Hg2Rh in P4/mmm by DFT (r2SCAN) -> root-mean-square displacement of Rh along one axis at 0 K 0.036 Å, root-mean-square displacement of Hg along one axis at 0 K 0.036 Å
Fe2SmBaO5 in P4/mmm by r2SCAN+U (remark: has imaginary modes; without LO-TO splitting) -> highest optical phonon frequency at Γ 514 cm⁻¹
U2Na2SiO8F2 in I4_1/amd, electron transport by HSE06 + spin-orbit coupling (remark: The electrons are so heavy that they may hop rather than move in bands, which the calculation assumes) -> Seebeck coefficient at 300 K and a carrier concentration of 1e+18 cm⁻³ -804 uV/K, Seebeck coefficient at 300 K and a carrier concentration of 1e+19 cm⁻³ -606 uV/K, Seebeck coefficient at 300 K and a carrier concentration of 1e+20 cm⁻³ -408 uV/K, Seebeck coefficient at 300 K and a carrier concentration of 1e+21 cm⁻³ -214 uV/K
AlNb3As6O24 in R3 by DFT (r2SCAN) -> centre of the most intense infrared absorption band 758 cm⁻¹, IR intensity of the most intense mode 9373 km/mol, total IR intensity 43709 km/mol, largest ω_LO among the polar modes 1050 cm⁻¹
BaGd2Sc2O7 in P42/mnm by DFT (r2SCAN) -> shortest Sc–O bond length 2.05 Å, shortest Gd–O bond length 2.20 Å, shortest Ba–O bond length 2.72 Å
Al4Bi2O9 in Pbam by DFT (r2SCAN) -> Bi a-axis RMS displacement at 298 K 0.065 Å, RMS atomic displacement (Bi, b axis, 298 K) 0.061 Å, rms displacement of Bi along c at 298 K 0.078 Å, Al a-axis RMS displacement at 298 K 0.064 Å, RMS atomic displacement (Al, b axis, 298 K) 0.063 Å, rms displacement of Al along c at 298 K 0.060 Å
FeSbO4 in Cmmm, at 300 K by r2SCAN+U -> lattice thermal conductivity along the a axis 27 W/m·K, lattice thermal conductivity along the b axis 19 W/m·K, lattice part of the thermal conductivity along c 42 W/m·K
Rb2LiDyBr6 in Fm-3m by r2SCAN+rVV10 (remark: 4f levels left out) -> E_above_hull 11 meV atom⁻¹, calculated density 4.27 g/cm3